First-principles data

Task: estimate the B2GP-PLYP-D3(BJ)//ωB97X-D3(BJ) result for the gas-phase ion-pair formation e⁻ + TeMe(SMe) → Te(SMe)⁻ + CH3⁺ + e⁻ (remark: not checked against measurements).
Answer: thermochemical onset at 0 K 9.97 eV

Q: What does PBE0-D3(BJ)//ωB97X-D3(BJ) give for the gas-phase dissociative electron attachment e⁻ + Hmmp → mmp⁻ + H (parent molecule: 1-methoxy-2-methyl-2-propanol, mmp: 1-methoxy-2-methyl-2-propoxyl radical) (remark: not checked against measurements)?
A: The thermochemical onset at 0 K is 2.52 eV.

Task: estimate the ωB97M-V//ωB97X-D3(BJ) result for the gas-phase ion-pair formation e⁻ + La(SH)2 → La(SH)⁺ + SH⁻ + e⁻ (remark: not checked against measurements).
Answer: thermochemical onset at 0 K 7.06 eV

Q: What does PBE0-D3(BJ)//ωB97X-D3(BJ) give for the gas-phase DEA reaction e⁻ + AgO → Ag⁻ + O (remark: not checked against measurements)?
A: The thermochemical onset at 0 K is 0.79 eV.